Relaxed structures from a DFT study of these cases:
- a 2-atom Fe cluster on W(110), with half a layer of O in threefold hollows (2×1)
- a single Fe adatom on W(110), with half a layer of O in threefold hollows (2×1)
- a 3-atom Fe cluster on W(110), with half a layer of O in threefold hollows (2×1)

They can include metastable forms and reference structures, such as a clean host or a free molecule. Learned potentials proposed many of the starting structures, and made any amorphous part.

A slab (FeO8W64, net moment 2.8 μB), relaxed in r2SCAN+rVV10 with the first 32 atoms held:
73
Lattice="10.9511 0 0 -3.6504 10.3248 0 0 0 26.4" pbc="T T F"
W 0.913 1.291 2
W 3.65 1.291 2
W 6.388 1.291 2
W 9.126 1.291 2
W 0 3.872 2
W 2.738 3.872 2
W 5.476 3.872 2
W 8.213 3.872 2
W -0.913 6.453 2
W 1.825 6.453 2
W 4.563 6.453 2
W 7.301 6.453 2
W -1.825 9.034 2
W 0.913 9.034 2
W 3.65 9.034 2
W 6.388 9.034 2
W 0 0 4.235
W 2.738 0 4.235
W 5.476 0 4.235
W 8.213 0 4.235
W -0.913 2.581 4.235
W 1.825 2.581 4.235
W 4.563 2.581 4.235
W 7.301 2.581 4.235
W -1.825 5.162 4.235
W 0.913 5.162 4.235
W 3.65 5.162 4.235
W 6.388 5.162 4.235
W -2.738 7.744 4.235
W 0 7.744 4.235
W 2.738 7.744 4.235
W 5.476 7.744 4.235
W 0.906 1.296 6.494
W 3.638 1.3 6.465
W 6.395 1.316 6.478
W 9.114 1.304 6.457
W -0.008 3.875 6.494
W 2.722 3.885 6.462
W 5.464 3.886 6.499
W 8.194 3.885 6.452
W -0.934 6.442 6.464
W 1.807 6.468 6.469
W 4.544 6.47 6.506
W 7.279 6.466 6.459
W -1.837 9.036 6.496
W 0.897 9.047 6.471
W 3.636 9.049 6.514
W 6.371 9.046 6.457
W 9.022 5.241 8.639
W 5.396 0.109 8.692
W 10.867 0.082 8.659
W 1.841 2.552 8.715
W 7.31 2.559 8.699
W 4.468 2.665 8.667
W 9.941 2.667 8.66
W 0.926 5.126 8.716
W 6.397 5.139 8.718
W 3.546 5.264 8.667
W -0.025 7.668 8.688
W 5.487 7.727 8.715
W 2.615 7.845 8.747
W 8.119 7.851 8.663
W -0.901 10.304 8.739
W 4.581 10.311 8.713
O 1.332 0.916 9.87
O 6.872 0.94 9.883
O 0.419 3.477 9.855
O 5.893 3.497 9.855
O -0.514 6.006 9.86
O 4.984 6.076 9.863
O 4.117 8.664 9.882
O -1.381 8.602 9.953
Fe 0.68 9.158 10.531

A slab (FeO8W64, net moment 2.8 μB), relaxed in r2SCAN+rVV10 with the first 32 atoms held:
73
Lattice="10.9511 0 0 -3.6504 10.3248 0 0 0 26.4" pbc="T T F"
W 0.913 1.291 2
W 3.65 1.291 2
W 6.388 1.291 2
W 9.126 1.291 2
W 0 3.872 2
W 2.738 3.872 2
W 5.476 3.872 2
W 8.213 3.872 2
W -0.913 6.453 2
W 1.825 6.453 2
W 4.563 6.453 2
W 7.301 6.453 2
W -1.825 9.034 2
W 0.913 9.034 2
W 3.65 9.034 2
W 6.388 9.034 2
W 0 0 4.235
W 2.738 0 4.235
W 5.476 0 4.235
W 8.213 0 4.235
W -0.913 2.581 4.235
W 1.825 2.581 4.235
W 4.563 2.581 4.235
W 7.301 2.581 4.235
W -1.825 5.162 4.235
W 0.913 5.162 4.235
W 3.65 5.162 4.235
W 6.388 5.162 4.235
W -2.738 7.744 4.235
W 0 7.744 4.235
W 2.738 7.744 4.235
W 5.476 7.744 4.235
W 0.921 1.316 6.478
W 3.639 1.303 6.458
W 6.383 1.296 6.496
W 9.115 1.299 6.465
W -0.011 3.885 6.5
W 2.719 3.883 6.452
W 5.469 3.874 6.494
W 8.199 3.885 6.463
W 4.542 6.442 6.465
W -0.931 6.469 6.507
W 1.804 6.465 6.46
W 7.284 6.467 6.471
W -1.838 9.049 6.514
W 0.896 9.045 6.458
W 3.64 9.035 6.498
W 6.374 9.046 6.472
W 3.548 5.239 8.64
W 5.395 0.08 8.662
W 10.873 0.11 8.69
W 7.321 2.549 8.716
W 1.837 2.558 8.699
W 4.468 2.665 8.661
W 9.948 2.663 8.668
W 0.924 5.139 8.717
W 6.404 5.124 8.716
W 9.023 5.265 8.669
W 0.013 7.726 8.714
W 5.452 7.666 8.688
W 2.646 7.85 8.664
W -0.893 10.309 8.712
W 4.579 10.3 8.739
W 8.093 7.842 8.753
O 1.401 0.941 9.884
O 6.814 0.913 9.871
O 0.42 3.497 9.855
O 5.898 3.474 9.854
O 4.964 6.004 9.858
O -0.487 6.076 9.863
O -1.354 8.665 9.886
O 4.101 8.602 9.951
Fe 6.202 9.13 10.53

A slab (FeO8W64, net moment 2.5 μB), relaxed in RPBE with the first 32 atoms held:
73
Lattice="10.9511 0 0 -3.6504 10.3248 0 0 0 26.4" pbc="T T F"
W 0.913 1.291 2
W 3.65 1.291 2
W 6.388 1.291 2
W 9.126 1.291 2
W 0 3.872 2
W 2.738 3.872 2
W 5.476 3.872 2
W 8.213 3.872 2
W -0.913 6.453 2
W 1.825 6.453 2
W 4.563 6.453 2
W 7.301 6.453 2
W -1.825 9.034 2
W 0.913 9.034 2
W 3.65 9.034 2
W 6.388 9.034 2
W 0 0 4.235
W 2.738 0 4.235
W 5.476 0 4.235
W 8.213 0 4.235
W -0.913 2.581 4.235
W 1.825 2.581 4.235
W 4.563 2.581 4.235
W 7.301 2.581 4.235
W -1.825 5.162 4.235
W 0.913 5.162 4.235
W 3.65 5.162 4.235
W 6.388 5.162 4.235
W -2.738 7.744 4.235
W 0 7.744 4.235
W 2.738 7.744 4.235
W 5.476 7.744 4.235
W 0.918 1.314 6.523
W 3.637 1.305 6.501
W 6.383 1.294 6.543
W 9.114 1.3 6.51
W -0.013 3.884 6.547
W 2.718 3.884 6.494
W 5.468 3.874 6.542
W 8.196 3.885 6.508
W 4.542 6.444 6.512
W 1.802 6.465 6.503
W 7.28 6.468 6.519
W 0.895 9.047 6.502
W 3.641 9.035 6.546
W 6.373 9.045 6.523
W -0.933 6.469 6.555
W -1.838 9.05 6.562
W 5.39 0.086 8.744
W 4.464 2.669 8.744
W 9.944 2.672 8.75
W 3.543 5.243 8.724
W 2.639 7.848 8.748
W 10.87 0.113 8.777
W 1.826 2.565 8.785
W 7.312 2.552 8.801
W 0.912 5.149 8.801
W 6.392 5.131 8.803
W 9.02 5.271 8.754
W -0.001 7.735 8.801
W 5.444 7.676 8.79
W 8.091 7.848 8.85
W -0.902 10.319 8.797
W 4.576 10.299 8.831
O 6.815 0.914 9.997
O 1.406 0.952 10.014
O 0.416 3.503 9.98
O 5.895 3.477 9.979
O 4.95 6.002 9.988
O -0.489 6.08 9.991
O -1.348 8.676 10.021
O 4.074 8.608 10.069
Fe 6.3 9.089 10.634

A slab (Fe2O8W64, net moment 6.2 μB), relaxed in r2SCAN+rVV10 with the first 32 atoms held:
74
Lattice="10.9511 0 0 -3.6504 10.3248 0 0 0 26.4" pbc="T T F"
W 0.913 1.291 2
W 3.65 1.291 2
W 6.388 1.291 2
W 9.126 1.291 2
W 0 3.872 2
W 2.738 3.872 2
W 5.476 3.872 2
W 8.213 3.872 2
W -0.913 6.453 2
W 1.825 6.453 2
W 4.563 6.453 2
W 7.301 6.453 2
W -1.825 9.034 2
W 0.913 9.034 2
W 3.65 9.034 2
W 6.388 9.034 2
W 0 0 4.235
W 2.738 0 4.235
W 5.476 0 4.235
W 8.213 0 4.235
W -0.913 2.581 4.235
W 1.825 2.581 4.235
W 4.563 2.581 4.235
W 7.301 2.581 4.235
W -1.825 5.162 4.235
W 0.913 5.162 4.235
W 3.65 5.162 4.235
W 6.388 5.162 4.235
W -2.738 7.744 4.235
W 0 7.744 4.235
W 2.738 7.744 4.235
W 5.476 7.744 4.235
W 0.894 1.309 6.506
W 3.629 1.303 6.455
W 6.37 1.278 6.466
W 9.111 1.304 6.471
W -0.019 3.891 6.519
W 2.718 3.882 6.458
W 5.457 3.855 6.466
W 8.201 3.884 6.477
W -0.91 6.481 6.492
W 1.814 6.465 6.456
W 4.556 6.451 6.49
W 7.294 6.462 6.473
W 0.9 9.049 6.453
W 3.645 9.035 6.491
W 6.379 9.045 6.465
W -1.822 9.059 6.485
W 5.378 0.081 8.642
W 4.467 2.668 8.647
W 10.857 0.098 8.674
W 7.292 2.51 8.692
W 1.838 2.561 8.716
W 9.925 2.693 8.749
W 0.94 5.146 8.711
W 6.353 5.1 8.683
W 3.573 5.269 8.664
W 0.015 7.726 8.697
W 5.496 7.717 8.726
W 2.664 7.826 8.661
W 8.131 7.835 8.702
W -0.905 10.299 8.702
W 4.586 10.282 8.713
W 9.038 5.276 8.763
O 6.801 0.843 9.852
O 1.336 0.913 9.864
O 5.907 3.394 9.925
O 0.473 3.498 9.891
O -0.379 6.104 9.898
O 4.08 8.643 9.869
O -1.347 8.678 9.88
O 5.03 6.039 9.961
Fe 7.999 4.017 10.609
Fe 7.087 6.446 10.596

A slab (Fe2O8W64, net moment 5.8 μB), relaxed in RPBE with the first 32 atoms held:
74
Lattice="10.9511 0 0 -3.6504 10.3248 0 0 0 26.4" pbc="T T F"
W 0.913 1.291 2
W 3.65 1.291 2
W 6.388 1.291 2
W 9.126 1.291 2
W 0 3.872 2
W 2.738 3.872 2
W 5.476 3.872 2
W 8.213 3.872 2
W -0.913 6.453 2
W 1.825 6.453 2
W 4.563 6.453 2
W 7.301 6.453 2
W -1.825 9.034 2
W 0.913 9.034 2
W 3.65 9.034 2
W 6.388 9.034 2
W 0 0 4.235
W 2.738 0 4.235
W 5.476 0 4.235
W 8.213 0 4.235
W -0.913 2.581 4.235
W 1.825 2.581 4.235
W 4.563 2.581 4.235
W 7.301 2.581 4.235
W -1.825 5.162 4.235
W 0.913 5.162 4.235
W 3.65 5.162 4.235
W 6.388 5.162 4.235
W -2.738 7.744 4.235
W 0 7.744 4.235
W 2.738 7.744 4.235
W 5.476 7.744 4.235
W 3.627 1.303 6.496
W 6.373 1.282 6.517
W 9.107 1.306 6.519
W 2.717 3.883 6.501
W 5.459 3.858 6.514
W 8.198 3.885 6.53
W -0.911 6.479 6.541
W 1.812 6.467 6.499
W 4.557 6.45 6.538
W 7.293 6.462 6.525
W 3.646 9.034 6.54
W 6.377 9.046 6.511
W -1.825 9.056 6.532
W 0.899 9.051 6.495
W 0.892 1.308 6.555
W -0.02 3.89 6.568
W 5.373 0.084 8.726
W 4.457 2.667 8.727
W 3.565 5.269 8.743
W 2.658 7.83 8.743
W 10.852 0.102 8.756
W 7.282 2.519 8.792
W 1.826 2.568 8.802
W 9.924 2.697 8.837
W 6.352 5.104 8.788
W 0.928 5.155 8.797
W 0.006 7.733 8.784
W 5.489 7.714 8.817
W 8.129 7.84 8.788
W -0.916 10.304 8.789
W 4.573 10.287 8.8
W 9.038 5.282 8.855
O 6.79 0.845 9.983
O 1.332 0.918 9.989
O 5.871 3.394 10.047
O 0.474 3.504 10.023
O -0.366 6.119 10.034
O 4.079 8.645 9.994
O -1.342 8.689 10.011
O 5.013 6.047 10.08
Fe 8.057 4.018 10.746
Fe 7.178 6.417 10.711

A slab (Fe3O8W64, net moment 7.6 μB), relaxed in r2SCAN+rVV10 with the first 32 atoms held:
75
Lattice="10.9511 0 0 -3.6504 10.3248 0 0 0 26.4" pbc="T T F"
W 0.913 1.291 2
W 3.65 1.291 2
W 6.388 1.291 2
W 9.126 1.291 2
W 0 3.872 2
W 2.738 3.872 2
W 5.476 3.872 2
W 8.213 3.872 2
W -0.913 6.453 2
W 1.825 6.453 2
W 4.563 6.453 2
W 7.301 6.453 2
W -1.825 9.034 2
W 0.913 9.034 2
W 3.65 9.034 2
W 6.388 9.034 2
W 0 0 4.235
W 2.738 0 4.235
W 5.476 0 4.235
W 8.213 0 4.235
W -0.913 2.581 4.235
W 1.825 2.581 4.235
W 4.563 2.581 4.235
W 7.301 2.581 4.235
W -1.825 5.162 4.235
W 0.913 5.162 4.235
W 3.65 5.162 4.235
W 6.388 5.162 4.235
W -2.738 7.744 4.235
W 0 7.744 4.235
W 2.738 7.744 4.235
W 5.476 7.744 4.235
W 3.64 1.286 6.45
W 5.473 3.85 6.449
W 1.82 6.458 6.445
W 0.895 1.306 6.5
W 6.353 1.295 6.485
W 9.099 1.312 6.48
W -0.012 3.891 6.51
W 2.748 3.86 6.469
W 8.201 3.884 6.477
W -0.9 6.482 6.489
W 4.552 6.461 6.468
W 7.303 6.472 6.456
W 0.913 9.031 6.457
W 3.636 9.04 6.495
W 6.374 9.049 6.478
W -1.82 9.054 6.484
W 5.389 0.054 8.64
W 3.614 5.196 8.59
W 6.329 5.179 8.61
W 10.861 0.107 8.68
W 1.818 2.526 8.697
W 9.908 2.691 8.737
W 0.956 5.128 8.7
W 9.044 5.282 8.727
W 0.05 7.711 8.697
W 5.521 7.74 8.689
W 2.752 7.752 8.68
W 8.151 7.835 8.691
W -0.895 10.271 8.686
W 4.582 10.322 8.721
W 7.277 2.572 8.757
W 4.447 2.618 8.851
O 1.353 0.885 9.862
O 6.792 0.871 9.86
O 0.47 3.464 9.864
O -0.375 6.076 9.877
O -1.336 8.647 9.871
O 4.127 8.663 9.863
Fe 8.081 4.001 10.582
Fe 7.086 6.367 10.608
O 4.525 2.629 10.712
Fe 5.638 4.053 10.798
O 6.936 4.912 11.82

A slab (Fe3O8W64, net moment 2.2 μB), relaxed in r2SCAN+rVV10 with the first 32 atoms held:
75
Lattice="10.9511 0 0 -3.6504 10.3248 0 0 0 26.4" pbc="T T F"
W 0.913 1.291 2
W 3.65 1.291 2
W 6.388 1.291 2
W 9.126 1.291 2
W 0 3.872 2
W 2.738 3.872 2
W 5.476 3.872 2
W 8.213 3.872 2
W -0.913 6.453 2
W 1.825 6.453 2
W 4.563 6.453 2
W 7.301 6.453 2
W -1.825 9.034 2
W 0.913 9.034 2
W 3.65 9.034 2
W 6.388 9.034 2
W 0 0 4.235
W 2.738 0 4.235
W 5.476 0 4.235
W 8.213 0 4.235
W -0.913 2.581 4.235
W 1.825 2.581 4.235
W 4.563 2.581 4.235
W 7.301 2.581 4.235
W -1.825 5.162 4.235
W 0.913 5.162 4.235
W 3.65 5.162 4.235
W 6.388 5.162 4.235
W -2.738 7.744 4.235
W 0 7.744 4.235
W 2.738 7.744 4.235
W 5.476 7.744 4.235
W 0.904 1.298 6.496
W 3.641 1.284 6.454
W 6.357 1.31 6.507
W 9.099 1.312 6.466
W -0.012 3.883 6.498
W 2.743 3.852 6.466
W 5.452 3.863 6.456
W 8.194 3.892 6.467
W -0.911 6.464 6.517
W 1.82 6.453 6.458
W 4.549 6.466 6.477
W 7.298 6.47 6.454
W -1.813 9.046 6.481
W 0.913 9.031 6.466
W 3.646 9.051 6.495
W 6.384 9.063 6.45
W 6.354 5.147 8.622
W 5.399 0.054 8.662
W 10.862 0.094 8.667
W 1.827 2.52 8.694
W 7.297 2.587 8.714
W 9.915 2.675 8.656
W 0.929 5.114 8.706
W 3.594 5.202 8.667
W 9.004 5.265 8.746
W 0.059 7.7 8.726
W 2.716 7.768 8.687
W 5.538 7.785 8.655
W 8.157 7.822 8.687
W -0.888 10.263 8.694
W 4.582 10.318 8.721
W 4.443 2.611 8.858
O 0.418 3.441 9.838
O 1.346 0.877 9.851
O 6.824 0.943 9.852
O -0.425 6.045 9.883
O -1.339 8.644 9.878
O 4.125 8.653 9.974
Fe 6.996 6.437 10.591
O 4.636 2.652 10.711
Fe 4.361 6.776 10.667
Fe 5.188 4.376 10.752
O 5.583 5.88 11.754

A slab (Fe3O8W64, net moment 1.7 μB), relaxed in RPBE with the first 32 atoms held:
75
Lattice="10.9511 0 0 -3.6504 10.3248 0 0 0 26.4" pbc="T T F"
W 0.913 1.291 2
W 3.65 1.291 2
W 6.388 1.291 2
W 9.126 1.291 2
W 0 3.872 2
W 2.738 3.872 2
W 5.476 3.872 2
W 8.213 3.872 2
W -0.913 6.453 2
W 1.825 6.453 2
W 4.563 6.453 2
W 7.301 6.453 2
W -1.825 9.034 2
W 0.913 9.034 2
W 3.65 9.034 2
W 6.388 9.034 2
W 0 0 4.235
W 2.738 0 4.235
W 5.476 0 4.235
W 8.213 0 4.235
W -0.913 2.581 4.235
W 1.825 2.581 4.235
W 4.563 2.581 4.235
W 7.301 2.581 4.235
W -1.825 5.162 4.235
W 0.913 5.162 4.235
W 3.65 5.162 4.235
W 6.388 5.162 4.235
W -2.738 7.744 4.235
W 0 7.744 4.235
W 2.738 7.744 4.235
W 5.476 7.744 4.235
W 0.905 1.296 6.542
W 3.641 1.287 6.503
W 9.098 1.311 6.511
W -0.013 3.882 6.546
W 2.742 3.854 6.513
W 5.449 3.861 6.502
W 8.193 3.893 6.51
W 1.819 6.453 6.505
W 4.549 6.464 6.523
W 7.297 6.472 6.502
W -1.813 9.045 6.53
W 0.912 9.032 6.511
W 3.646 9.047 6.542
W 6.383 9.062 6.492
W 6.359 1.308 6.557
W -0.912 6.464 6.569
W 5.397 0.056 8.744
W 10.859 0.096 8.745
W 9.913 2.68 8.74
W 6.339 5.146 8.708
W 5.541 7.787 8.742
W 1.816 2.527 8.779
W 7.289 2.597 8.797
W 0.919 5.119 8.791
W 3.587 5.199 8.768
W 8.999 5.267 8.842
W 0.056 7.707 8.814
W 2.719 7.768 8.775
W 8.16 7.825 8.779
W -0.896 10.271 8.784
W 4.569 10.323 8.806
W 4.439 2.612 8.967
O 1.339 0.88 9.975
O 6.826 0.953 9.98
O 0.416 3.445 9.965
O -0.423 6.053 10.012
O -1.337 8.651 10.007
O 4.121 8.642 10.112
Fe 6.997 6.389 10.679
Fe 4.403 6.752 10.746
O 4.562 2.691 10.846
Fe 5.199 4.388 10.831
O 5.603 5.864 11.888
